Calculated properties

## Co2LaSi2 in I4/mmm, on the lattice of LaOs2Si2
PBEsol results
average DOS within approximately ±0.2 eV of the Fermi level: 0.760 states/eV per atom
spin polarization around the Fermi energy: 21.91 %
maximum site-projected spin moment: 0.589 μ_B
free-carrier plasma energy averaged over all directions: 4.062 eV
in-plane Drude plasma frequency: 3.771 eV
Drude ħω_p (c-axis component): 4.591 eV